First-principles data

Q: What does r2SCAN-D4//ωB97X-D3(BJ) give for gaseous SeH(CF3) (name: hydrido(trifluoromethyl)selenium) (remark: this method's mean absolute error is over its lab check's limit)?
A: The vertical ionization energy is 10.09 eV.

Task: estimate the HSE06 on r2SCAN geometries result for a Ga atom (neighbours O at 1.83, 1.85, 1.88 and 1.90 Å; nearest metal In at 3.02 Å; 4.47 Å from the defect) at an O vacancy (charge +1; the missing O was bonded to 2 In and 2 Ga; nearest metals In at 2.0 Å, Ga at 2.1 Å, Ga at 2.3 Å, In at 2.6 Å and Zn at 2.9 Å) in amorphous form of InGaZnO4 (remark: not checked against measurements; a learned potential made the glass; it may ionize in a larger cell; this method's Ga and In couplings were 30 to 70% too small in two measured radicals; the isotropic part lacks core polarization; this form is never the stable one in HSE06).
Answer: isotropic ⁶⁹Ga hyperfine coupling 159 MHz, principal ⁶⁹Ga hyperfine value (smallest in size) 152 MHz, principal ⁶⁹Ga hyperfine value (middle in size) 152 MHz and principal ⁶⁹Ga hyperfine value (largest in size) 171 MHz

Q: What does HISS give for oxygen vacancy near the a-Al2O3/a-InGaZn4O7 interface (0.4 Å into the amorphous Al2O3 from interface 2, total charge +2, reaction: H in the O vacancy + H on a nearby anion → the vacancy + H2) (remark: one path at one site in one model; not checked against measurements)?
A: The reaction energy (final less initial state) is 0.73 eV.

Task: estimate the r2SCAN result for an H atom (neighbours Ga at 1.71 Å (which has 4 O), Ga at 1.92 Å (3 O), Ga at 2.02 Å (5 O); nearest O at 2.31 and 2.40 Å) at an O vacancy holding one H (charge 0; as H on metal; the missing O was bonded to 4 Ga; nearest metals Ga at 1.6 Å, Ga at 2.0 Å, Ga at 2.2 Å, Ga at 2.2 Å and Ga at 3.3 Å) in amorphous form of Ga2O3 (remark: a learned potential made the glass; it may ionize in a larger cell; this form is never the stable one in HSE06).
Answer: net s spin on the atom (in its PAW sphere) 0.022 electrons

Q: What does binary-encounter-Bethe (BEB) theory on Hartree-Fock orbitals with an ωB97M-V threshold give for gaseous GaMe2(iPr) (name: isopropyldimethylgallium) (remark: not checked against measurements)?
A: The peak total electron-impact ionization cross section is 17.4 Å² and the electron energy at the peak of the ionization cross section is 74 eV.

Q: What does HSE06 give for wurtzite Zn0.67Mg0.33O with 16.7% Be on the cation sublattice (relaxed lattice parameters and positions (zero stress), one Zn24Mg16Be8O48 SQS, no configurational averaging) (remark: not checked against measurements)?
A: The longitudinal sound speed along c at open circuit is 7.22 km/s.

Q: What does RPBE on r2SCAN geometries give for tin diffusing by the vacancy mechanism in pentatitanium trisilicide (P63/mcm, hexagonal) (substituting for Ti, as a complex with a vacant Ti site) (remark: not checked against measurements; an upper bound; activation energies built on it missed their lab check)?
A: The migration barrier (along [001]) is 2.36 eV, the upper bound on the migration barrier (in all three dimensions) is 3.30 eV and the top of the highest hop in which the guest moves (above the lowest guest-vacancy pair) is 0.75 eV.

Task: estimate the r2SCAN result for substitutional selenium (Se_Si) in diamond cubic silicon (Fd-3m, cubic) (charge state +2).
Answer: displacement of Se from the lattice site 0.01 Å

Q: What does a collision-limit estimate on ωB97M(2)//PBE0-D3(BJ) give for the gas-phase reaction SiMe(NH2)3 → Si(NH2)3 + Me (remark: not checked against measurements)?
A: The log10 of an upper bound on the high-pressure rate constant in s⁻¹ (200 °C) is -25.5, the log10 of an upper bound on the high-pressure rate constant in s⁻¹ (300 °C) is -17.8 and the log10 of an upper bound on the high-pressure rate constant in s⁻¹ (400 °C) is -12.4.

Task: estimate the PBEsol on r2SCAN+rVV10 geometries result for a substrate-free Hf0.5Zr0.5O2 film 6 cation layers thick, cut parallel to the (110) plane of the tetragonal P42/nmc crystal (Miller indices referred to a 3.6 × 3.6 × 5.2 Å cell, alternating Hf and Zr planes, 3 H2O adsorbed per 26 Å² cell on each surface) (remark: the same calculation in r2SCAN+rVV10 missed its lab check).
Answer: surface energy (mean of both faces, relative to the crystal and free H2O at 0 K) -0.66 J/m² and energy change from the bare film (per H2O taken up, negative if favorable) -1.374 eV

Task: estimate the PBE0-D3(BJ) result for the gas-phase reaction Al(EtCp)(CH3)2 → AlH(CH3)2 + cyclo[C(CHCH3)CHCHCHCH] (remark: the same calculation in ωB97M-V missed its lab check on main-group barriers; the saddle lies below the separated products; a bond opens before this saddle, over an unknown barrier).
Answer: activation enthalpy at 298 K (one step) 163.3 kJ/mol and activation entropy at 298 K and 1 bar (one step) -12 J/(mol K)

Task: estimate the r2SCAN result for the Mo2N (fcc metal with ordered N in half of its octahedral holes)(001) / bcc W(110) junction (listed bottom to top, common cell with 3:8 surface unit cells, peak strain 2.7%, successive crystals' close-packed directions rotated 8°) (remark: an idealized interface).
Answer: interlayer spacing (between the lower Mo2N and the upper W) 2.50 Å, shortest N-W distance (between the lower Mo2N and the upper W) 2.10 Å and shortest Mo-W distance (between the lower Mo2N and the upper W) 2.58 Å

Q: What does scalar-relativistic r2SCAN give for an isolated pair of neutral Hf and Au atoms (lowest electronic state found)?
A: The energy of the next electron configuration found above the lowest (0.45 Å apart) is 0.78 eV, the energy of the next electron configuration found above the lowest (0.6 Å apart) is 0.46 eV, the energy of the next electron configuration found above the lowest (0.7 Å apart) is 0.35 eV, the energy of the next electron configuration found above the lowest (0.8 Å apart) is 0.06 eV, the energy of the next electron configuration found above the lowest (0.9 Å apart) is 0.21 eV and the energy of the next electron configuration found above the lowest (1 Å apart) is 0.21 eV.

Q: What does rev-vdW-DF2//r2SCAN+rVV10 give for MgO(100) from a bare start, with 2.8 O per nm² substituted, each by 2 Cl (surface unit cell of 1.41 nm²) (remark: a rebuilt layer, which a real surface needn't reach)?
A: The shift of the vacuum level from the unmodified surface (against the potential deep in the slab) is 2.23 eV.

Task: estimate the B2GP-PLYP-D3(BJ)//ωB97X-D3(BJ) result for the reaction Sn(OH)2(g) + e⁻ → Sn(OH)(g) + OH⁺(g) + 2e⁻ (remark: not checked against measurements).
Answer: thermochemical threshold energy at 0 K 17.03 eV

Task: estimate the transition-state theory on r2SCAN+rVV10 (no better than guessing on published processes) result for the initial uptake of HfCl4 after the inhibitor bis(dimethylamino)dimethylsilane (100 Pa; a full layer wherever it stays) on clean Cu(111) vs. hydroxylated m-ZrO2(-111) with 4.5 bridging OH/nm² (under 10 Pa of precursor) (remark: this method missed its lab check on sticking probabilities; first steps on ideal surfaces, not a film's selectivity; the limits are for a further step that takes 1 s or no time; this approach missed its lab check on selectivity; uptake on ZrO2 is rough).
Answer: lower limit of log10 of the uptake rate on Cu(111) over that on ZrO2 (150 °C) 28.7, lower limit of log10 of the uptake rate on Cu(111) over that on ZrO2 (250 °C) 20.9, upper limit of log10 of the uptake rate on Cu(111) over that on ZrO2 (150 °C) 31.7 and upper limit of log10 of the uptake rate on Cu(111) over that on ZrO2 (250 °C) 26.5

Task: estimate the ωB97M-V//ωB97X-D3(BJ) result for the SiF2(OAc)⁺ + F + 2e⁻ channel in electron ionization of gaseous SiF3(OAc) (remark: not checked against measurements).
Answer: thermochemical threshold energy at 0 K 13.32 eV

Task: estimate the HSE06 ΔSCF on r2SCAN+rVV10 geometries result for an O atom (bonded to P, and to Hf of the surface) of intact adsorbed BuPO3H2 on hydroxylated monoclinic HfO2(-111) surface (2.3 terminal OH/nm², 2.3 bridging OH/nm²) (adsorbate coverage of 0.76 per nm²) (remark: its lab check passed, but had no case like this; at best metastable, as a reacted form is lower).
Answer: core-level O 1s binding energy (from the vacuum level of the adsorbate-free surface, calibrated to one measured line) 536.41 eV and core-level O 1s binding-energy shift (relative to the substrate's own line) 1.21 eV

Q: What does r2SCAN+rVV10 give for tBuCOOH adsorbed on β-Si3N4(0001) with 6.0 NH2 and 6.0 NH per nm² (associative (non-dissociative) adsorption at 0.67 nm⁻²)?
A: The net Bader charge on the adsorbate is -0.11 e and the vacuum level shift on adsorption is 0.41 eV.

Q: What does transition-state theory on r2SCAN+rVV10 give for tetrakis(dimethylamido)hafnium adsorbed on a full inhibitor layer of 1,3-dimethylimidazol-2-ylidene (bound by IMe + H* → C5H9N2*; 0.7 per nm²) on amorphous SiO2 with 4.1 OH per nm² (1.45 nm² cell) (remark: not checked against measurements; one patch of a glass that a learned potential made; the slab has a lower form; with estimated vibrations)?
A: The Arrhenius activation energy of molecular desorption (250 °C) is 1.30 eV, the log10 of the prefactor of molecular desorption in s⁻¹ (250 °C) is 22.3, the log10 of the rate constant of molecular desorption in s⁻¹ (150 °C) is 6.8, the log10 of the rate constant of molecular desorption in s⁻¹ (250 °C) is 9.8 and the log10 of the rate constant of molecular desorption in s⁻¹ (350 °C) is 11.8.

Q: What does HSE06 give for wurtzite GaN with Nd on 8.33% of the cation sites (stress-free, one quasi-random Ga44Nd4N48 cell) (remark: the same calculation in r2SCAN+rVV10 missed its lab check)?
A: The optical permittivity perpendicular to c is 5.38 and the optical permittivity along c is 5.50.

Task: estimate the r2SCAN + Landauer transport result for Zn impurity at the hcp Ru (11-22)[1-100] symmetric tilt GB (Ru-site substitution, solute areal density 1.06 nm⁻²) (remark: this method missed its lab check on pure metals' clean boundaries; may not be converged).
Answer: specific resistance added to the clean boundary's 0.084 fΩ m², specific resistance 0.475 fΩ m², mean electron reflection probability 44.4 % and Landauer conductance per area 0.9345 ×10¹⁵ S/m²

Q: What does scalar-relativistic Hartree-Fock give for an isolated Zn⁰–Re⁰ atom pair (lowest state found, head-on (180° c.m. scattering), c.m. energies) (remark: not checked against measurements)?
A: The distance of closest approach (at 300 eV) is 0.876 Å, the distance of closest approach (at 1000 eV) is 0.657 Å and the distance of closest approach (at 3000 eV) is 0.4827 Å.

Q: What does optB88-vdW//r2SCAN+rVV10 give for the reaction MoCl5 → MoCl4* + Cl* at a full inhibitor layer of aniline (bound by aniline → C6H6N* + ½ H2; 3.4 per nm²) on bare WC(0001), ending in W (0.88 nm² cell) (remark: not checked against measurements; from a constrained structure, not a true saddle; the top may be a constrained point on the way into the layer)?
A: The transition-state energy (relative to the separated reactants) is -1.41 eV.